First-principles data

According to rSCAN, Pb2SnZnSe4 in Pm, #6 has a computed band gap of 1.30 eV.